We ran DFT (r2SCAN) on Ba<sub>3</sub>SnIr<sub>2</sub>O<sub>9</sub> [P6<sub>3</sub>/mmc] and found that its compression modulus is 146 GPa.

When NbCrSi [P-62m] is calculated with DFT (r2SCAN), the compression modulus is 173 GPa.